According to r²SCAN, TmCo4B4 (P42/nmc) has an elastic stiffness C11 of 445 GPa, an elastic stiffness C12 of 159 GPa, an elastic stiffness C13 of 118 GPa, an elastic stiffness C33 of 492 GPa, an elastic stiffness C44 of 75.7 GPa and an elastic stiffness C66 of 152 GPa.